DFT results

PBE0-D3(BJ)/SMD//B3LYP-D4 gives the aqueous-phase reaction between H2O and Ti(NH2)3(NHTi(NH2)3) producing Ti(NH2)4 and Ti(OH)(NH2)3 (undissociated molecules at 1 mol/L in pure water, no explicit solvent) (remark: checked against only a few measurements) a Gibbs free energy change for the reaction at 25 °C of -85.6 kJ mol⁻¹.

LC-ωPBE-D3(BJ)/SMD//B3LYP-D4 predicts that the reaction H2O + [In(OH)3(NH2)]⁻ = NH3 + [In(OH)4]⁻ (aqueous, as written) (undissociated molecules at 1 mol/L in pure water, no explicit solvent) (remark: checked against only a few measurements) has a Gibbs free energy change for the reaction at 25 °C of -47.7 kJ mol⁻¹.

DLPNO-CCSD(T)/CBS//B3LYP-D4 plus ωB97M-V/SMD solvation predicts that the aqueous reaction Si(CH3)(OSiH3)3 + HCl → SiCl(CH3)(OSiH3)2 + SiH3(OH) (undissociated molecules at 1 mol/L in pure water, no explicit solvent) (remark: checked against only a few measurements) has a Gibbs free energy change for the reaction at 25 °C of 9.9 kJ mol⁻¹.

PBE0-D3(BJ)/SMD//B3LYP-D4 gives the aqueous reaction CH3COOH + Si(OH)3(OAl(OH)2(H2O)) → Al(OH)2(OC(O)(CH3))(H2O) + Si(OH)4 (undissociated molecules at 1 mol/L in pure water, no explicit solvent) (remark: checked against only a few measurements) a Gibbs free energy change for the reaction at 25 °C of 5.2 kJ mol⁻¹.

PBE0-D3(BJ)/SMD//B3LYP-D4 predicts that the aqueous reaction SiF2(OH)(CH3) + H2O → CH4 + SiF2(OH)2 (undissociated molecules at 1 mol/L in pure water, no explicit solvent) (remark: checked against only a few measurements) has a Gibbs free energy change for the reaction at 25 °C of -82.9 kJ mol⁻¹.

PBE0-D3(BJ)/SMD//B3LYP-D4 gives the reaction in water from reactants SiF3(NHSiH3) and H2SO4 to products SiH3(NH2) and SiF3(OS(O)2(OH)) (undissociated molecules at 1 mol/L in pure water, no explicit solvent) (remark: checked against only a few measurements) a Gibbs free energy change for the reaction at 25 °C of 21.3 kJ mol⁻¹.

PBE0-D3(BJ)/SMD//B3LYP-D4 gives the CH3C(O)OOH + Si2H6 reaction yielding CH3COOH + SiH2(OH)(SiH3) in water (undissociated molecules at 1 mol/L in pure water, no explicit solvent) (remark: checked against only a few measurements) a Gibbs free energy change for the reaction at 25 °C of -400.2 kJ mol⁻¹.

LC-ωPBE-D3(BJ)/SMD//B3LYP-D4 gives the exchange reaction Sn(OH)3(OIn(OH)2(H2O)) + H3PO4 → P(O)(OH)2(OIn(OH)2(H2O)) + Sn(OH)4 in aqueous medium (undissociated molecules at 1 mol/L in pure water, no explicit solvent) (remark: checked against only a few measurements) a Gibbs free energy change for the reaction at 25 °C of -45.5 kJ mol⁻¹.

ωB97M-V/SMD//B3LYP-D4 predicts that the HF + Ge(OH)3(SnH3) reaction yielding GeF(OH)3 + SnH4 in water (undissociated molecules at 1 mol/L in pure water, no explicit solvent) (remark: checked against only a few measurements; the continuum hydrates HF too weakly) has a Gibbs free energy change for the reaction at 25 °C of -19.3 kJ mol⁻¹ and an electronic energy change of the reaction of -8.1 kJ mol⁻¹.

r2SCAN-D4/SMD//B3LYP-D4 predicts that the aqueous exchange reaction with reactants CH3COOH + Hf(OH)3(OHf(OH)3) and products Hf(OH)3(OC(O)(CH3)) + Hf(OH)4 (undissociated molecules at 1 mol/L in pure water, no explicit solvent) (remark: checked against only a few measurements) has a Gibbs free energy change for the reaction at 25 °C of 8.1 kJ mol⁻¹.

ωB97M-V/SMD//B3LYP-D4 gives the aqueous reaction HF + SiCl(OH)2(NHSiH3) → SiH3(NH2) + SiFCl(OH)2 (undissociated molecules at 1 mol/L in pure water, no explicit solvent) (remark: checked against only a few measurements; the continuum hydrates HF too weakly) a Gibbs free energy change for the reaction at 25 °C of -61.2 kJ mol⁻¹ and an electronic energy change of the reaction of -55.2 kJ mol⁻¹.

LC-ωPBE-D3(BJ)/SMD//B3LYP-D4 predicts that the aqueous reaction H2O + H6N2O2Si2 (SMILES O[Si]1(O)N[SiH2]N1) → Si(OH)3(NHSiH2NH2) (undissociated molecules at 1 mol/L in pure water, no explicit solvent) (remark: checked against only a few measurements) has a Gibbs free energy change for the reaction at 25 °C of -87.8 kJ mol⁻¹.

PBE0-D3(BJ)/SMD//B3LYP-D4 gives the aqueous-phase reaction between HF and Zr(OH)3(OZrF(OH)2) producing ZrF2(OH)2 and Zr(OH)4 (undissociated molecules at 1 mol/L in pure water, no explicit solvent) (remark: checked against only a few measurements; the continuum hydrates HF too weakly) a Gibbs free energy change for the reaction at 25 °C of -43.3 kJ mol⁻¹.

LC-ωPBE-D3(BJ)/SMD//B3LYP-D4 gives the aqueous-phase reaction between H2O2 and Sn(OH)3(OGa(OH)2(H2O)) producing Sn(OH)3(OOH) and Ga(OH)3(H2O) (undissociated molecules at 1 mol/L in pure water, no explicit solvent) (remark: checked against only a few measurements) a Gibbs free energy change for the reaction at 25 °C of 21.9 kJ mol⁻¹.

PBE0-D3(BJ)/SMD//B3LYP-D4 gives the aqueous reaction HF + Ge(OH)(GeH3)(SiH3)2 → GeH4 + GeF(OH)(SiH3)2 (undissociated molecules at 1 mol/L in pure water, no explicit solvent) (remark: checked against only a few measurements; the continuum hydrates HF too weakly) a Gibbs free energy change for the reaction at 25 °C of -23.9 kJ mol⁻¹.

ωB97M-V/SMD//B3LYP-D4 predicts that the aqueous-phase reaction between H2O and Ti(OH)3(NHTi(OH)3) producing Ti(OH)3(NH2) and Ti(OH)4 (undissociated molecules at 1 mol/L in pure water, no explicit solvent) (remark: checked against only a few measurements) has a Gibbs free energy change for the reaction at 25 °C of -76.1 kJ mol⁻¹ and an electronic energy change of the reaction of -48.1 kJ mol⁻¹.

ωB97M-V/SMD//B3LYP-D4 predicts that the aqueous reaction H7FO12Si8 (SMILES F[Si]12O[SiH]3O[SiH]4O[SiH]5O[SiH](O3)O[SiH](O[SiH](O5)O[SiH](O4)O1)O2) + H3PO4 → H10FO16PSi8 (SMILES O=P(O)(O)O[Si]1(F)O[SiH]2O[SiH]3O[SiH](O)O[SiH]4O[SiH](O3)O[SiH](O2)O[SiH](O4)O1) (undissociated molecules at 1 mol/L in pure water, no explicit solvent) (remark: checked against only a few measurements) has a Gibbs free energy change for the reaction at 25 °C of 30.1 kJ mol⁻¹ and an electronic energy change of the reaction of -22.7 kJ mol⁻¹.

LC-ωPBE-D3(BJ)/SMD//B3LYP-D4 predicts that the HF + Si(GeH3)2(OSiH3)2 reaction yielding SiF(GeH3)(OSiH3)2 + GeH4 in water (undissociated molecules at 1 mol/L in pure water, no explicit solvent) (remark: checked against only a few measurements; the continuum hydrates HF too weakly) has a Gibbs free energy change for the reaction at 25 °C of -134.3 kJ mol⁻¹.

r2SCAN-D4/SMD//B3LYP-D4 gives the aqueous reaction CH3C(O)OOH + SiHF(OH)2 → CH3COOH + SiF(OH)3 (undissociated molecules at 1 mol/L in pure water, no explicit solvent) (remark: checked against only a few measurements) a Gibbs free energy change for the reaction at 25 °C of -437.4 kJ mol⁻¹.

ωB97M-V/C-PCM//B3LYP-D4 gives the HCl + GeH2(OH)(SiH3) reaction yielding H2O + GeH2Cl(SiH3) in water (undissociated molecules at 1 mol/L in pure water, no explicit solvent) (remark: checked against only a few measurements) a Gibbs free energy change for the reaction at 25 °C of -48.6 kJ mol⁻¹.

ωB97M-V/SMD//B3LYP-D4 gives the aqueous reaction Si(CH3)3(OSi(OH)3) + H2SO4 → Si(CH3)3(OS(O)2(OH)) + Si(OH)4 (undissociated molecules at 1 mol/L in pure water, no explicit solvent) (remark: checked against only a few measurements) a Gibbs free energy change for the reaction at 25 °C of -6.1 kJ mol⁻¹ and an electronic energy change of the reaction of -4.0 kJ mol⁻¹.

PBE0-D3(BJ)/SMD//B3LYP-D4 predicts that the aqueous-phase reaction between H2O and Zr(OH)3(OHf(OH)3) producing Hf(OH)4 and Zr(OH)4 (undissociated molecules at 1 mol/L in pure water, no explicit solvent) (remark: checked against only a few measurements) has a Gibbs free energy change for the reaction at 25 °C of 5.5 kJ mol⁻¹.

ωB97M-V/SMD//B3LYP-D4 predicts that the aqueous reaction Si(CH3)3(OSiF3) + HF → Si(OH)(CH3)3 + SiF4 (undissociated molecules at 1 mol/L in pure water, no explicit solvent) (remark: checked against only a few measurements; the continuum hydrates HF too weakly) has a Gibbs free energy change for the reaction at 25 °C of 0.4 kJ mol⁻¹ and an electronic energy change of the reaction of 8.8 kJ mol⁻¹.

PBE0-D3(BJ)/SMD//B3LYP-D4 predicts that the aqueous reaction Si(OH)2(CH3)(OSi(OH)3) + H3PO4 → Si(OH)2(CH3)(OP(O)(OH)2) + Si(OH)4 (undissociated molecules at 1 mol/L in pure water, no explicit solvent) (remark: checked against only a few measurements) has a Gibbs free energy change for the reaction at 25 °C of 4.4 kJ mol⁻¹.

r2SCAN-D4/SMD//B3LYP-D4 gives the aqueous reaction H2O + W(O)2(OH)(OW(O)2(OH)) → W(O)2(OH)2 + W(O)2(OH)2 (undissociated molecules at 1 mol/L in pure water, no explicit solvent) (remark: checked against only a few measurements) a Gibbs free energy change for the reaction at 25 °C of 1.2 kJ mol⁻¹.

ωB97M-V/SMD//B3LYP-D4 predicts that the aqueous reaction SiF(CH3)2(OSiH3) + HF → SiF2(CH3)2 + SiH3(OH) (undissociated molecules at 1 mol/L in pure water, no explicit solvent) (remark: checked against only a few measurements; the continuum hydrates HF too weakly) has a Gibbs free energy change for the reaction at 25 °C of -32.0 kJ mol⁻¹ and an electronic energy change of the reaction of -26.8 kJ mol⁻¹.

PBE0-D3(BJ)/SMD//B3LYP-D4 gives the H2O + Si(OH)(OSiH3)3 reaction yielding SiH3(OH) + Si(OH)2(OSiH3)2 in water (undissociated molecules at 1 mol/L in pure water, no explicit solvent) (remark: checked against only a few measurements) a Gibbs free energy change for the reaction at 25 °C of 5.3 kJ mol⁻¹.

r2SCAN-D4/SMD//B3LYP-D4 predicts that the aqueous-phase reaction between HBr and Ti(OH)3(NHTi(OH)3) producing Ti(OH)3(NH2) and TiBr(OH)3 (undissociated molecules at 1 mol/L in pure water, no explicit solvent) (remark: checked against only a few measurements) has a Gibbs free energy change for the reaction at 25 °C of -115.6 kJ mol⁻¹.

PBE0-D3(BJ)/SMD//B3LYP-D4 gives the Cl2 + Ga(OH)2(PH2)(H2O) reaction yielding PH2Cl + GaCl(OH)2(H2O) in water (undissociated molecules at 1 mol/L in pure water, no explicit solvent) (remark: checked against only a few measurements) a Gibbs free energy change for the reaction at 25 °C of -262.8 kJ mol⁻¹.

ωB97M-V/SMD//B3LYP-D4 predicts that the HF + Ga(OH)2(AsH2)(H2O) reaction yielding AsH3 + GaF(OH)2(H2O) in water (undissociated molecules at 1 mol/L in pure water, no explicit solvent) (remark: checked against only a few measurements; the continuum hydrates HF too weakly) has a Gibbs free energy change for the reaction at 25 °C of -44.9 kJ mol⁻¹ and an electronic energy change of the reaction of -36.1 kJ mol⁻¹.

PBE0-D3(BJ)/SMD//B3LYP-D4 predicts that the H2O2 + GeH(GeH3)(SiH3)2 reaction yielding H2O + GeH(SiH3)2(OGeH3) in water (undissociated molecules at 1 mol/L in pure water, no explicit solvent) (remark: checked against only a few measurements) has a Gibbs free energy change for the reaction at 25 °C of -313.9 kJ mol⁻¹.

ωB97M-V/SMD//B3LYP-D4 predicts that the SiF(OSiH3)3 + H2O2 reaction yielding SiF(OOH)(OSiH3)2 + SiH3(OH) in water (undissociated molecules at 1 mol/L in pure water, no explicit solvent) (remark: checked against only a few measurements) has a Gibbs free energy change for the reaction at 25 °C of 34.8 kJ mol⁻¹ and an electronic energy change of the reaction of 36.2 kJ mol⁻¹.